{"formula": "ZrO2/SiO2 on a (001)-oriented silicon substrate", "case": "O atom (bonded to 2 Si at 1.65 to 1.66 Å with an angle of 142°; 3.0 Å from the defect's centre; 0.1 Å into the Si from the Si/SiO2 interface at the channel's upper face) at interstitial H (charge 0; spin moment 1 μB; 1.3 Å into the amorphous SiO2 from the Si/SiO2 interface at the channel's upper face) in a stack", "xc": "PBEsol ΔSCF on HSE06 geometries", "remark": "atoms' shifts narrowly missed their lab check; one small model of the interface; the mean of any spin-split line; includes this model's interface dipole", "O 1s core-level shift relative to the mean binding energy inside the defect-free amorphous SiO2 on the channel's upper face [eV]": -1.00}
{"formula": "amorphous In-Ga-Zn oxide (In:Ga:Zn = 2:1:2)", "case": "O atom (neighbours Ga at 1.91 Å (which has 4 O), In at 2.20 Å (5 O), In at 2.30 Å (6 O), In at 2.50 Å (6 O); 2.46 Å from the defect) at an O vacancy holding one H (charge +1; as H on metal; the missing O was bonded to 2 In and 1 Ga; nearest metals In at 2.0 Å, Ga at 2.0 Å, In at 2.1 Å, Ga at 3.2 Å and Zn at 3.6 Å)", "xc": "LAK ΔSCF on r2SCAN geometries", "remark": "not checked against measurements; a learned potential made the glass; includes a lasting rearrangement of the glass; without the cell's charged background, about 0.2 eV higher per unit of positive charge", "O 1s core-level shift (CLS) from the mean O binding energy in the pristine film [eV]": -0.04}